DFT results

formula, space group, case, functional, remark, result
wolframite-type GaTaO4, P2/c, +1% biaxial strain in the (001) plane, r²SCAN, doubtful, hole mass (harmonic mean over directions) 1.390 m_e
rhombohedral MgNb2C, R3m, -, SevenNet-0 (machine-learned potential), -, shear modulus (Hill average) 37.21 GPa; Young's modulus (Hill average) 100.4 GPa; elastic constant C11 177.0 GPa; elastic constant C12 81.48 GPa; elastic constant C13 78.32 GPa; elastic constant C33 169.6 GPa